Computed values

LDA gives SrNiP [P-6m2] an electronic density of states near the Fermi level (within about 0.2 eV) of 0.624 states/eV per atom and an avg. Fermi velocity v_F of 4.340 10⁵ m/s. HSE06 predicts that NbZn2Al [P4/mmm] has an electronic density of states near the Fermi level (within about 0.2 eV) of 0.179 states/eV per atom and an avg. Fermi velocity v_F of 8.611 10⁵ m/s. r²SCAN+rVV10 predicts that Ta2BeNb3 [R-3m] has an electronic density of states near the Fermi level (within about 0.2 eV) of 0.853 states/eV per atom. BEEF-vdW predicts that YMn2Sn2 [I4/mmm] (remark: not the ground state) has an electronic density of states near the Fermi level (within about 0.2 eV) of 0.914 states/eV per atom, a spin polarization near the Fermi level of -45.03 % and a largest atomic spin magnetic moment of 3.482 μB. OFR2 gives ZrNiAgAl [P-6m2] an electronic density of states near the Fermi level (within about 0.2 eV) of 0.546 states/eV per atom. r2SCAN predicts that CaZnSi [I4_1md] has an electronic density of states near the Fermi level (within about 0.2 eV) of 0.389 states/eV per atom, a direction-averaged ω_p of 3.407 eV, an ω_p (basal plane) of 4.028 eV, a c-axis unscreened plasma energy of 1.540 eV, a directionally averaged resistivity–mean free path product of 22.52 10⁻¹⁶ Ω m² and a ρ_0λ within the basal plane of 16.61 10⁻¹⁶ Ω m². rSCAN predicts that Li3Zn [I4/mmm] has an electronic density of states near the Fermi level (within about 0.2 eV) of 0.370 states/eV per atom and an avg. Fermi velocity v_F of 8.850 10⁵ m/s. HSE06 predicts that Pd3PtGe4 [Pm] has an electronic density of states near the Fermi level (within about 0.2 eV) of 0.242 states/eV per atom.